gaseous V(SH)2, name: bis(sulfanyl)vanadium by binary-encounter-Bethe (BEB) theory on Hartree-Fock orbitals with an ωB97M-V threshold (remark: not checked against measurements; its ionization threshold is unsure; Hartree-Fock's electronic state may differ from DFT's) → total electron-impact ionization cross section at 10 eV 0.171 Å², total electron-impact ionization cross section at 12 eV 1.28 Å², total electron-impact ionization cross section at 15 eV 3.22 Å², total electron-impact ionization cross section at 20 eV 6.18 Å², total electron-impact ionization cross section at 30 eV 9.53 Å², total electron-impact ionization cross section at 50 eV 11.7 Å²
orthorhombic Ni$_2$Si, r2SCAN structure, axes b < a < c by hybrid DFT (HSE06) → product ρλ of resistivity and mean free path (constant mean free path, along a) 10.9 ×10⁻¹⁶ Ω m², product ρλ of resistivity and mean free path (constant mean free path, along b) 12.4 ×10⁻¹⁶ Ω m², product ρλ of resistivity and mean free path (constant mean free path, along c) 12.8 ×10⁻¹⁶ Ω m², product ρλ of resistivity and mean free path (constant mean free path, from the conductivity's mean over directions) 12.0 ×10⁻¹⁶ Ω m²
thermal atomic layer deposition of Ir by exposing Ir(111) to (η⁵-C₅H₅)Ir(C₂H₄)₂, NH$_3$ and H$_2$ in that order, doses: 10 Pa for 2 s then 100 Pa for 10 s then 100 Pa for 10 s, with 5 s purges by a mean-field microkinetic model on r2SCAN+rVV10//rev-vdW-DF2 (worse than guessing on published processes) (remark: this model missed its lab check; the model has no sink for the precursor's carbon, so any that stays limits growth; self-limited growth) → net Ir growth per cycle (300 °C) 1.3 atoms/nm², net Ir growth per cycle (400 °C) 2.0 atoms/nm²
β-Si$_3$N$_4$(0001) with mixed NH$_2$ (6.0 per nm²) and NH (6.0 per nm²) termination, reaction N-WF5* + NH3 → N-WF4(NH2)* + HF (co-reactant's ligand exchange; following N-H* + WF6 → N-WF5* + HF; the grafted W is bonded to one N of the surface; one surface proton has also moved), 1.50 nm² cell by r2SCAN+rVV10 (remark: this method missed its lab check on barriers) → activation barrier (from the adsorbed state) 0.79 eV, transition-state energy (relative to the separated reactants) 0.31 eV, reverse barrier (from the adsorbed products) 0.24 eV, overall barrier (largest rise from any state to a later one, desorption included) 1.18 eV
amorphous InGaZnO4 of low density (4.75 g/cm³), O atom (bonded to 2 In, 1 Ga and 1 Zn at 1.87 to 2.24 Å), defect-free, quenched sample 8 by HSE06 on r2SCAN geometries (remark: such values missed their lab check; a learned potential made the glass; the sign means little, as η is near 1) → quadrupole coupling C_Q of ¹⁷O -2.79 MHz
the gas-phase ion-pair formation e⁻ + SiH3(NCO) → SiH3⁺ + NCO⁻ + e⁻ by ωB97M-V//ωB97X-D3(BJ) (remark: not checked against measurements) → thermochemical threshold energy at 0 K 9.48 eV
Al(C2H5)2 adsorbed on Al/Sc-terminated Al3Sc(111) by RPBE//rev-vdW-DF2 (remark: the same calculation in rev-vdW-DF2 missed its lab check) → formation energy (against Al(s), CH4(g) and H2(g)) 2.85 eV
SiO$_2$ (amorphous, Si-CH$_3$ coverage 4.1 nm⁻²), etch step (*O)3Si(CH3) + HF(g) + NH3(g) → (*O)3SiF + CH4(g) + NH3(g) (HF replacing CH3, with NH3 as the proton's relay), at the Si that starts bonded to O at 1.61, O at 1.64, O at 1.66 and C at 1.84 Å, whose 1.84 Å bond breaks, 1.45 nm² cell by r2SCAN+rVV10 (remark: not checked against measurements; one patch of a glass that a learned potential made; one site of one small amorphous model) → co-adsorption energy of both molecules before reaction (negative if bound) -1.16 eV
otherwise H-covered Si(110), band of the Si-H stretch of SiH bonded to two Cl and Si (one mode per cell) at the reacting site after the step SiH2Cl2(g) → SiHCl2* + H* (at two bonded surface atoms (bare Si and bare Si)), 1.3 nm² cell by r2SCAN+rVV10 (remark: the product may have lower forms) → harmonic wavenumber 2251 cm-1, anharmonic wavenumber (Morse estimate) 2172 cm-1, harmonic wavenumber with D in place of H 1620 cm-1
amorphous InGaZnO_x (In/Ga/Zn molar ratio 1/3/2), O atom (neighbours Ga at 1.89 Å (which has 3 O), Zn at 1.98 Å (4 O), Zn at 2.06 Å (5 O), Zn at 2.08 Å (5 O); 2.72 Å from the defect) at an O vacancy (charge 0; the missing O was bonded to 3 Ga; nearest metals Ga at 1.4 Å, Ga at 1.6 Å, Ga at 3.3 Å, Zn at 3.3 Å and Zn at 3.3 Å), 1 eV broadening, energy scale calibrated to ZnO's measured peak by r2SCAN with half a core hole (remark: such values missed their lab check; a learned potential made the glass) → onset of the O K-edge absorption (where the cross-section reaches 0.25 Mb) 531.62 eV, centroid of the O K-edge absorption (over 528 to 548 eV) 539.07 eV, peak energy of the O K-edge absorption (1st of 3 peaks) 534.6 eV, peak energy of the O K-edge absorption (2nd of 3 peaks) 536.4 eV, peak energy of the O K-edge absorption (3rd of 3 peaks) 539.0 eV
dissociation of adsorbed cyclo[C(CCH$_2$)CHCH(O)CHCH] into cyclo[C(CCH)CHCH(O)CHCH]* and H* on Ru(10$\bar{1}$1) by harmonic transition-state theory on r2SCAN+rVV10//rev-vdW-DF2 (remark: the same calculation in rev-vdW-DF2 missed its lab check on barriers) → log10 of the forward rate constant in s⁻¹ (200 °C) 9.5, log10 of the forward rate constant in s⁻¹ (300 °C) 10.1, log10 of the forward rate constant in s⁻¹ (400 °C) 10.6, log10 of the backward rate constant in s⁻¹ (300 °C, per site at unit coverages) 5.1
Ir(CH$_2$CHCH$_2$)(CO)$_3$(ads) → Ir(CO)$_3$(ads) + CH$_2$CHCH$_2$(ads) on IrSi(011) with Si termination, axes b < a < c by rev-vdW-DF2 → Ir-C distance in the transition state (breaking bond) 2.99 Å, magnitude of the transition state's imaginary frequency (rigid slab) 43 cm-1, net Bader charge on the adsorbate in the transition state -1.38 e, zero-point correction to the forward barrier -0.04 eV
fluorine-modified α-MoO$_3$(010) (0.8 O/nm² of the bare surface replaced, each by 2 F), reaction O(surface) + F2(g) → 2 F(surface) + 1/2 O2(g), 1.29 nm² cell by RPBE//r2SCAN+rVV10 (remark: not checked against measurements; the slab may be too thin) → mean reaction energy (from zero up to this coverage) -2.89 eV
amorphous Ga-Zn oxide (Ga:Zn = 2:1), O atom (bonded to 2 Ga and 1 Zn; 3.00 Å from the defect) at interstitial H (charge +1; as a hydroxyl; nearest metals Ga at 2.2 Å, Ga at 2.3 Å, Ga at 2.6 Å, Ga at 2.8 Å and Ga at 3.4 Å) by DFT (r2SCAN) (remark: not checked against measurements; a learned potential made the glass; without the cell's charged background, about 0.2 eV higher per unit of positive charge; with the core hole its sign may differ) → initial-state O 1s binding-energy shift (relative to its element's mean in the defect-free film) 0.26 eV, initial-state O 1s binding-energy shift (relative to the same atom without the defect) 0.02 eV
NH$_2$ on monoclinic HfO$_2$(001) after fluorination to 7.6 bridging F per square nanometre, coverage 0.95 per nm², intact by r2SCAN+rVV10 (remark: one of several forms of this termination; the surface is metastable, as it has a lower form) → shortest bond from adsorbate N to surface Hf 2.31 Å, shortest hydrogen bond (N-H···O, from the adsorbate's H to the acceptor) 2.13 Å, largest change in N-H bond length on adsorption -0.007 Å
two-atom system of uncharged Be and Y in free space, lowest electronic state found by scalar-relativistic r2SCAN → highest occupied orbital energy (0.35 Å apart) -3.65 eV, highest occupied orbital energy (0.4 Å apart) -3.66 eV, highest occupied orbital energy (0.45 Å apart) -3.73 eV, highest occupied orbital energy (0.5 Å apart) -3.90 eV, highest occupied orbital energy (0.6 Å apart) -3.73 eV, highest occupied orbital energy (0.7 Å apart) -3.43 eV